Eu7GdEr8Te16 (R-3m) / r²SCAN+rVV10 (remark: 4f levels left out) / calculated E_g: 0.00 eV
MnCo5Ga2 (I4/mmm) / r2SCAN meta-GGA / equilibrium crystal shape (ECS) elongation: 1.034 / Wulff shape flatness: 1 / mean surface energy of the equilibrium morphology: 2.04 J/m^2 / formation energy of a 5 nm nanoparticle: 0.045 eV atom⁻¹ / ECS sphericity: 0.95
(10-11)-oriented Ga4Nb5 surface (P6_3/mcm) / DFT-LDA / workfunction: 4.31 eV
(201)-oriented Cu2Dy2Sn surface (P4/mbm) / RPBE / adsorption energy of atomic hydrogen at the GGA-RPBE level: -0.64 eV / RPBE-calculated adsorption energy E_ads for OH: -1.76 eV / E_ads(H) − E_ads(OH) (RPBE): 1.12 eV
Br6CeNaRb2 (Fm-3m) / r²SCAN+rVV10 (remark: the magnetic order is undecided) / maximum on-site magnetic moment: 0.99 μ_B / J_s: 0.03 T
nickel(II) orthosilicate spinel, ion: Li, by: interstitial, directions: 1 / r²SCAN+U (on a learned potential's structures, which DFT didn't relax again where its forces were small, with any size correction from that potential's own relaxations) / diffusion barrier of interstitial lithium along the most favourable path: 0.312 eV
wurtzite lithium chloride / r²SCAN+rVV10 / volumetric mass density: 1.75 g/cm³ / energy relative to the most stable decomposition products: 19 meV atom⁻¹ / cohesive energy per atom: 3.57 eV atom⁻¹; vs lab value: LiCl (Fm-3m): density = 2.07 g/cm³ (theoretical density); LiCl (NaCl structure, Fm-3m): cohesive energy = 3.42 eV per atom
CaGeN (P4/nmm) / HSE06 hybrid DFT / volume per atom: 15.8 A^3/atom